Computed values

Compound & Theory & Remark & Result \\
\hline
single Cu adatom on Al(111) with Zn in a quarter of its top layer & GGA-PBEsol & not checked against measurements; the added element's arrangement is assumed & hopping diffusion barrier in the easiest direction 0.182 eV; barrier for exchange with a surface atom 0.015 eV \\
one tungsten adatom on a 1×1 commensurate niobium overlayer two atomic layers thick on Ta(110) & GGA-PBEsol & not checked against measurements; the added element's arrangement is assumed & hopping diffusion barrier in the easiest direction 0.540 eV \\
single Ru adatom on 1.5%-biaxially-tensile-strained graphene & GGA-PBEsol & the same calculation in r2SCAN+rVV10 missed its lab check on barriers & hopping diffusion barrier in the easiest direction 0.873 eV \\
N adatom on Rh(110) & RPBE & the same calculation in r2SCAN+rVV10 missed its lab check on barriers & hopping diffusion barrier in the easiest direction 0.700 eV \\
a single V adatom on Ir(100) & RPBE & the same calculation in r2SCAN+rVV10 missed its lab check on barriers & hopping diffusion barrier in the easiest direction 1.005 eV; barrier for exchange with a surface atom 1.070 eV \\
one Pd adatom on a θ-TaN(0001) slab whose next N layer is wholly NH & rev-vdW-DF2 & the same calculation in r2SCAN+rVV10 missed its lab check on barriers; an idealized termination & hopping diffusion barrier in the easiest direction 0.093 eV \\
isolated Sn adatom on single-layer MoSe$_2$ & HSE06//r²SCAN+rVV10 & the same calculation in r2SCAN+rVV10 missed its lab check on barriers & hopping diffusion barrier in the easiest direction 0.172 eV \\
isolated Ta adatom on Cu(111) under 1.5% biaxial tensile strain & GGA-PBEsol & not checked against measurements & hopping diffusion barrier in the easiest direction 0.053 eV \\
isolated V adatom on clean β-Mo$_2$N(001) & rev-vdW-DF2 & the same calculation in r2SCAN+rVV10 missed its lab check on barriers & hopping diffusion barrier in the easiest direction 0.635 eV \\
Au adatom on Re(0001) & RPBE & the same calculation in r2SCAN+rVV10 missed its lab check on barriers & hopping diffusion barrier in the easiest direction 0.180 eV \\
a single Bi adatom on Si(111), with one H on each top Si atom & rev-vdW-DF2 & the same calculation in r2SCAN+rVV10 missed its lab check on barriers; the search for paths was incomplete; it has partly or wholly broken a bond of the surface; assumes that the spin changes freely along the path & hopping diffusion barrier in the easiest direction 1.104 eV \\
S adatom on Mo(100) & r²SCAN+rVV10 & this method missed its lab check on barriers; the slab's magnetism may be an artefact & hopping diffusion barrier in the easiest direction 1.002 eV \\
isolated Ti adatom on Ni(111) under 1.5% biaxial tensile strain & RPBE & not checked against measurements & hopping diffusion barrier in the easiest direction 0.128 eV \\
a single Pd adatom on 4H-SiC(0001), with one H on each top Si atom & HSE06//r²SCAN+rVV10 & the same calculation in r2SCAN+rVV10 missed its lab check on barriers & hopping diffusion barrier in the easiest direction 0.181 eV \\
B adatom on W(100) & r²SCAN+rVV10 & this method missed its lab check on barriers; the slab's magnetism may be an artefact & hopping diffusion barrier in the easiest direction 2.223 eV; hopping diffusion barrier in the second easiest direction 2.256 eV \\
adsorbed Ag monomer on ML 1T-SnS$_2$ & GGA-PBEsol & the same calculation in r2SCAN+rVV10 missed its lab check on barriers & hopping diffusion barrier in the easiest direction 0.329 eV \\